clean Ir(111), ordered monolayer of the phosphonic acid C6H7O3P (R-PO(OH)2 → RPO3H* + ½ H2, R = phenyl), 4.49 molecules per nm², 2 per cell; BEEF-vdW on rev-vdW-DF2 geometries (remark: not checked against measurements); work function of the bare surface 5.72 eV